Sc$_2$PN [R-3m, no. 166] / optB88-vdW / density of states within about 0.2 eV of the Fermi energy 0.176 states/eV per atom / ⟨v$_F$⟩ 5.877 10⁵ m/s